First-principles data

At the HSEsol level, Au2Rb2SeTe (Amm2) shows an electron effective mass m* of 0.49 m₀.
At the PBE0 level, a neutral O-site vacancy (site 5 of 6) in CuO6WZn2 (P1) (30-atom cell) (remark: doubtful: the result may owe much to the strain of another method's geometry) shows a computed widest band gap in the vicinity of the Fermi level of 1.970 eV and a computed E_gap (HOMO-LUMO) of 1.970 eV.
At the BLYP level, the (010) CdMgTe2 surface (C2/m) (10.5 Å film) (remark: doubtful) shows a DOS near EF (about ±0.2 eV) of 0.273 states/eV per atom.
According to DFT-PBEsol, the (110) Ni4Ti surface (I4/m) (7.9 Å film) has a specific surface energy of 2.75 J m⁻².
According to DFT (LDA), AsSSe2Tl3 (Cm) (remark: doubtful: the gap is so narrow that the bands may be inverted) has an electron effective mass m* of 0.32 m₀.
At the DFT-PBEsol level, a Cl substitutional on C in BC4CuN4 (P-43m) (1 in 16) shows a substitution energy of 2.55 eV.
According to DFT-PBEsol, BaAu2GaGe (I-4m2) has an elastic stiffness constant C33 of 96.65 GPa, an elastic stiffness constant C44 of 34.80 GPa and a VRH Poisson's ratio of 0.343.
According to DFT-PBEsol, a Bi substitutional on Sb in Ba3MnO9Sb2 (P-3m1) (1 in 4) has a DOS near EF (about ±0.4 eV) of 0.097 states/eV per atom, a spin polarization P close to the Fermi level of 62.08 %, a total magnetization of the cell of 7.59 μ_B and a largest local magnetic moment (spin contribution) of 3.851 μ_B.